[r2SCAN] GaNb₄C₂P (space group No. 187): cell volume per atom = 14.1 Å³/atom
[HSE06] Mn₃SrTl₄F₁₂ (space group No. 229), (100) slab, outermost layer F, subsurface Tl₄F₂, from the bulk band edges: valence band maximum below the vacuum level = 5.45 eV
[r2SCAN+rVV10] Sb₂OSe₂ (space group No. 12): cell volume per atom = 23.9 Å³/atom
[HSE06] 2H-tungsten diselenide, substitutional nitrogen impurity at the selenium site next to a tungsten monovacancy: pairing energy (N_{Se}⁻ + V_{W}⁰ ⇌ (N_{Se}-V_{W})⁻, positive if bound) = -0.06 eV, pairing energy (N_{Se}⁻ + V_{W}⁻ ⇌ (N_{Se}-V_{W})²⁻, positive if bound) = -0.43 eV, pairing energy (N_{Se}⁻ + V_{W}²⁻ ⇌ (N_{Se}-V_{W})³⁻, positive if bound) = -0.74 eV
[HSE06] rutile germania (space group No. 136), substitutional gallium impurity at the germanium site next to a substitutional silicon impurity at the germanium site: pairing energy (E_F at the VBM, positive if bound) = 0.19 eV, pairing energy (E_F at midgap, positive if bound) = 0.05 eV, pairing energy (E_F at the CBM, positive if bound) = 0.05 eV, pairing energy (neutral defects, positive if bound) = 0.16 eV
[r2SCAN with HSE06 band edges] V₃BiSr₂O₁₁ (space group No. 2), substitutional fluorine impurity at the oxygen site, most favourable growth environment for this defect, position 2i, (x, y, z) = (0.08, 0.26, 0.97): formation energy at the VBM for charge state +1 = -1.76 eV, formation energy at the VBM for charge state 0 = 1.12 eV
[r2SCAN+rVV10 with HSE06 band edges] ordered Hg₀.₂₅Cd₀.₇₅Se (space group No. 31), native cadmium interstitial, defect formation energy minimized over growth conditions (remark: further charges may be stable): defect formation energy at mid-gap = 1.07 eV
[r2SCAN+rVV10] LaAuSe2 (space group Pbcm), (110) surface, ending in Se over La: displacement of surface selenium atoms away from the middle of the slab = 0.05 Å